crystal, symmetry, case, method, remark, result
β-Ga2O3, C2/m, "Ca on Ga's site next to Zr on Ga's site, charge +1, spin 1/2, on the Ga site with 6 O at a mean 2.00 Å and the Ga site with 6 O at a mean 2.00 Å, about C1 symmetry, nucleus: Ga with 6 O at 1.93 to 2.07 Å, 2.07 Å from the atom with the most spin", HSE06, the isotropic part lacks core polarization, gallium-69 contact hyperfine constant -43.9 MHz; ⁶⁹Ga anisotropic hyperfine parameter b (A∥ = a + 2b) -0.61 MHz
gas-phase dissociation Ru(NH2)(hfac)(CO)2⁻ → Ru(NH2)(hfac)(CO)⁻ + CO, -, hfac: hexafluoroacetylacetonato, ωB97M-V//ωB97X-D3(BJ), not checked against measurements, dissociation energy at 0 K 1.05 eV
the gas-phase dissociative ionization e⁻ + S(OiPr)2 → S(OiPr) + OiPr⁺ (rearranged) + 2 e⁻, -, -, r²SCAN-D4//ωB97X-D3(BJ), not checked against measurements, thermochemical reaction threshold ΔE(0 K) 8.24 eV
near-interface interstitial H atom in the HfO2-on-GaN(0001) stack, -, "4.6 Å into the amorphous HfO2 from interface 2, the N face, (000-1), of GaN against HfO2, bonded to 1 O at charge +1, bonded to 3 Hf at charge -1", r2SCAN, "one site in one model; one charge is only metastable; the H stays a proton, with its electrons on the stack's own atoms; not converged with the cell's size; the same calculation in HSE06 missed its lab check", +1/0 trap level above the GaN valence band edge 3.14 eV